Simulation summary

| formula | space group | case | method | remark | result |
|---|---|---|---|---|---|
| RhPt4Al5 | #83 | (1 1 0)-oriented surface, film thickness 19.1 Å | HSE06 | - | work function 4.44 eV |
| Sr2InGa3S8 | #16 | - | PBEsol | - | hole mass (harmonic mean over directions) 0.868 m_e; median energy of the optical transitions 5.852 eV; energy of mixing from SrIn2S4 and SrGa2S4 in the I422 structure 7.288 meV/atom |
| MnNi5AlGa | Fmm2 | - | r2SCAN | doubtful: it includes the strain energy of another functional's geometry | energy of mixing from MnNi5Ga2 and MnNi5Al2 in the I4/mmm structure -2.787 meV/atom |
| Y2CoS | #11 | - | r2SCAN | - | density of states within about 0.4 eV of the Fermi level 0.548 states/eV per atom; spin polarisation near the Fermi level -5.25 %; largest spin moment on one atom 1.370 μB |